DFT results

Task: estimate the r2SCAN result for hexagonal Sc₂S (space group P6₃mc, no. 186) (remark: without LO-TO splitting).
Answer: highest zone-center phonon frequency 337 cm⁻¹

Task: estimate the PET-MAD-S 1.6 (machine-learned potential) result for tetragonal VPd₃Cu₂ (space group P4/mmm, no. 123) (remark: without LO-TO splitting).
Answer: highest zone-center phonon frequency 265 cm⁻¹

Q: What does MACE-MPA-0 (machine-learned potential) give for rhombohedral RbMgAs₃O₆ (space group R3, no. 146) (remark: without LO-TO splitting)?
A: The highest zone-center phonon frequency is 819 cm⁻¹.

Q: What does PET-OMAD-S (machine-learned potential) give for Pt3Pd (space group I4/mmm) (remark: without LO-TO splitting)?
A: The highest zone-center phonon frequency is 210 cm⁻¹.

Task: estimate the r2SCAN result for WAlO4 (space group Cmmm) (-4.5% uniaxial strain along [001], other dimensions held) (remark: without LO-TO splitting).
Answer: highest zone-center phonon frequency 933 cm⁻¹

Q: What does r2SCAN+rVV10 give for Co2CrTe4 (space group P-42m) (remark: not the ground state; doubtful; without LO-TO splitting)?
A: The highest zone-center phonon frequency is 299 cm⁻¹.

Task: estimate the MACE-MPA-0 (machine-learned potential) result for Ti2CuGe (space group P4/mmm) (remark: without LO-TO splitting).
Answer: highest zone-center phonon frequency 260 cm⁻¹

Q: What does PET-OMAD-S+D3(BJ) (machine-learned potential) give for tetragonal AgIn₃Sb₂Te₂ (space group P4̄m2, no. 115) (+3% (001) biaxial strain) (remark: without LO-TO splitting)?
A: The highest zone-center phonon frequency is 182 cm⁻¹.